Compound & Symmetry & System & Theory & Remark & Surface energy [J/m²] \\
\hline
Pb5Hf5O14(010) slab & P1 & - & r2SCAN+U+rVV10 & may be polar & 1.42 \\
Y2ReC2(101) slab & Pnma & - & r2SCAN+rVV10 & - & 1.90 \\
CaLa2GeO6(010) slab & P21/c & - & r²SCAN & - & 1.00 \\
Ni2PdSi4(10-14) slab & R-3m & without spin polarization & r²SCAN & - & 1.50 \\
rhombohedral BiFeO3 & R3c & (01-12) surface & r2SCAN+U+rVV10 & - & 0.92 \\
Ta7Nb8C16Bi(031) slab & P-1 & - & r²SCAN & - & 1.34 \\
Pt5Be4Cd(001) slab & P4/mmm & - & r²SCAN & - & 1.32 \\
Y3Mg2Pd3(10-12) slab & P63/mcm & - & r²SCAN & - & 1.09 \\
SbTe5(011) slab & P2/m & - & r2SCAN+rVV10 & perhaps lowered by a distortion & 0.32 \\
Ba3CdNb2O9(01-12) slab & P-3m1 & - & r²SCAN & - & 0.85 \\
bridgmanite (MgSiO3) & Pnma & (121) face & r²SCAN & - & 1.38 \\
Al2Hf5N3(01-18) slab & R-3m & - & r²SCAN & - & 1.93 \\
Sc3IrSi3(001) slab & Pnma & - & r²SCAN & - & 1.59 \\
Sb3TeS2(0001) slab & P-3m1 & - & r2SCAN+D4 & - & 0.14 \\
Y2Hf2N3(201) slab & C2/m & - & r2SCAN+rVV10 & - & 1.97 \\
C3H3O3N7(01-2) slab & P-1 & - & r2SCAN+rVV10 & - & 0.19 \\